Calculated properties

compound & space group & functional & formation enthalpy [eV per atom] \\
\hline
tetragonal Ca$_{2}$FeRuSi$_{2}$ & P$\bar{4}$m2, #115 & r2SCAN+rVV10 & -0.49 \\
Fe2Ga3 & P-3m1 & r²SCAN & -0.10 \\
insizwaite (platinum dibismuthide) & - & r2SCAN+rVV10 & -0.27 \\
Li7Ni5V6O24 & P-1 & r2SCAN+U & -2.14 \\
EuSi & Cmcm & r²SCAN & -0.68 \\
cubic PtZnBi & F$\bar{4}$3m, #216 & r²SCAN & -0.29 \\
CaCuF4 & I4/mcm & r2SCAN+U & -3.09 \\
hexagonal AcMg$_{3}$Zn$_{2}$ & P6/mmm, #191 & r²SCAN & -0.20 \\